We ran r2SCAN+rVV10 on the etch step *RuF + *F → RuF2(g) (the Ru is an adatom, and takes F from the terrace) on RuAl(110) at a terrace F density of 4.0 per nm² (1.00 nm² cell) (remark: r2SCAN+rVV10's magnetism here may be an artefact) and found that its Bader charge of the reacting Al at the TS is 2.02 e and its Bader charge of the reacting F at the TS is -0.70 e.
When the reaction O-AlEt2* + H2O → O-AlEt(OH)* + C2H6 (co-reactant's ligand exchange; following O-H* + AlEt3 → O-AlEt2* + C2H6; the grafted Al is bonded to two O of the surface) on hydroxylated m-ZrO₂(-111) surface with 4.5 nm⁻² of bridging OH (1.33 nm² cell) is calculated with r2SCAN+rVV10 (remark: charges from the smooth valence density), the q_Bader(reacting Al) at the TS is 2.43 e, the q_Bader(reacting C) at the TS is -0.58 e, the q_Bader(reacting O) at the TS is -1.35 e and the q_Bader(reacting H) at the TS is 0.46 e.
When the reaction O-Al(iBu)2* + H2O → O-Al(iBu)(OH)* + isobutane (co-reactant's ligand exchange; following O-H* + Al(iBu)3 → O-Al(iBu)2* + isobutane; the grafted Al is bonded to one O and one OH of the surface) on hydroxylated α-Al₂O₃(0001) surface bearing 15.3 bridging OH per nm² (1.37 nm² cell) is calculated with r2SCAN+rVV10 (remark: charges from the smooth valence density), the q_Bader(reacting Al) at the TS is 2.43 e, the q_Bader(reacting C) at the TS is -0.54 e, the q_Bader(reacting O) at the TS is -1.35 e and the q_Bader(reacting H) at the TS is 0.55 e.
When the ligand transfer F* + GeCl4 → Cl* + GeFCl3, which hands Cl to the added Al atom (originally bonded to 5 F) on α-AlF3(01-12) with one added AlF3 unit (1.92 nm² cell) is calculated with r2SCAN+rVV10, the Bader charge of the reacting Al at the TS is 2.61 e, the Bader charge of the reacting F at the TS is -0.80 e, the Bader charge of the reacting Ge at the TS is 2.11 e and the Bader charge of the reacting Cl at the TS is -0.78 e.